DFT results

## bare (110) face of RuAl, surface Al atom (bonded to 6 Ru and 3 Al, and to Cl of the adsorbate; level with the adsorbate-free surface's top heavy atom; one of 3 alike) beside reacted SiMeCl3 (split into CH3Si (on Al and Ru) and 3 × Cl (on Al and Ru)), coverage 1.00 per nm²
r2SCAN ΔSCF on r2SCAN+rVV10 geometries results
remark: its lab check passed, but had no case like this; other products may be lower
ΔBE(Al 2p3/2) vs. the substrate peak: 0.63 eV
initial-state contribution to the Al 2p3/2 core-level shift relative to the substrate peak: 0.76 eV
Al 2p3/2 final-state shift vs. the substrate line: -0.13 eV

## amorphous Al2O3 with 7.2 OH groups/nm², surface Al atom (bonded to 4 O, and to Br of the adsorbate; 1.4 Å below the adsorbate-free surface's top heavy atom) beside reacted SiBr4 (split into Br3HOSi (with OH from the slab, with no bond to the surface) and Br (on Al)), coverage 0.90 per nm²
HSE06 ΔSCF on r2SCAN+rVV10 geometries results
remark: its lab check passed, but had no case like this; one small patch, and a learned potential made the glass; the surface is metastable, as it has a lower form; other products may be lower
ΔBE(Al 2p3/2) vs. the substrate peak: 0.55 eV

## bare (10-10) face of AlN, surface Al atom (bonded to 4 N, and to Al of the adsorbate; 1.0 Å below the adsorbate-free surface's top heavy atom) beside reacted AlMe2Cl (split into CH3AlCl (on Al and N) and CH3 (on Al)), coverage 1.08 per nm²
PBEsol ΔSCF on r2SCAN+rVV10 geometries results
remark: its lab check passed, but had no case like this; other products may be lower
ΔBE(Al 2p3/2) vs. the substrate peak: 0.14 eV

## bare (110) face of NiAl, surface Al atom (bonded to 6 Ni and 4 Al, and to O of the adsorbate; 0.1 Å above the adsorbate-free surface's top heavy atom; one of 2 alike) beside reacted CO2 (split into O (on Al and Ni) and CO (on Ni)), coverage 1.08 per nm²
RPBE ΔSCF on r2SCAN+rVV10 geometries results
remark: its lab check passed, but had no case like this; other products may be lower
ΔBE(Al 2p3/2) vs. the substrate peak: 0.39 eV